With r2SCAN, we obtain for SrScZn2Ga2 (P-3m1) a V/N of 20.9 Å³/atom. Calculations on Pb3SiO6 (R-3) with PBEsol yield a conduction-band effective mass of 2.00 m0. With PBEsol, we obtain for Zr2RuVN4 (P3m1) a lowest optical phonon frequency at Γ (imaginary shown as negative) of -215.3 cm^-1. With r2SCAN+SOC, we obtain for Pd4Mg3Al (I4/mmm) a V/N of 15.3 Å³/atom. Calculations on Zn4SeTe3 (R3m) with PET-OMAD-S (machine-learned potential) yield a lowest optical phonon frequency at Γ (imaginary shown as negative) of 34.07 cm^-1, an average lattice thermal conductivity at 300 K of 9.611 W/m·K, a basal-plane (⊥ c) lattice thermal conductivity at T = 300 K of 9.807 W/m·K and an average lattice thermal conductivity of the isotopically pure crystal at 300 K of 9.950 W/m·K. Calculations on Ca3AlN3 (P4/mmm) (uniaxial strain ∥ [001]: +1%) with PET-OMAD-S (machine-learned potential) yield an energy difference ΔE with respect to the unstrained lattice of 0.830 meV/atom and a tension-positive uniaxial stress of 1.688 GPa. With HSE06, we obtain for rubidium tellurite (P321) ((0001)-plane biaxial strain: -0.75%) a calculated E_g of 4.79 eV. With r2SCAN, we obtain for Al3W2V (P4/mmm) a lowest optical phonon frequency at Γ (imaginary shown as negative) of 107.7 cm^-1. Calculations on HfZrWC2 (R3m) with HSEsol yield a calculated E_g of 0.00 eV. Calculations on MgZnO2 (P4/mmm) (-0.5% uniaxial strain along [110]) with rigid-ion Morse (force field) yield an energy difference ΔE with respect to the unstrained lattice of 0.182 meV/atom and a tension-positive uniaxial stress of -1.264 GPa. Calculations on PbCdSe2 (R-3m) (+2% uniaxial strain along [0001]) with HSE06 yield a calculated E_g of 0.99 eV. Calculations on YScIn2N4 (P-42m) with r2SCAN yield a lowest optical phonon frequency at Γ (imaginary shown as negative) of 117.8 cm^-1, a ⟨ε_∞⟩ of 6.404 and a long-wavelength index of refraction (isotropic average) of 2.531. Calculations on CaRuO4F (C2/m) with HSE06 yield a formation energy from the elements of -1.64 eV/atom. Calculations on ScZrRu2 (Fm-3m) with AM05 yield a calculated E_g of 0.00 eV. With PET-OMat-S (machine-learned potential), we obtain for HfTiAl6 (P-6m2) a formation energy from the elements of -0.32 eV/atom. Calculations on Cd2TaAlB8 (P6/mmm) with r2SCAN+SOC yield a DOS within ~0.4 eV of E_F of 0.178 states/eV per atom.